Computed values

| Crystal | Case | Theory | Work function φ [eV] |
|---|---|---|---|
| CaPdBi | (100) slab, about 11 Å thick (on the ordered crystal's own axes), with In for the outermost Bi | r2SCAN | 3.85 |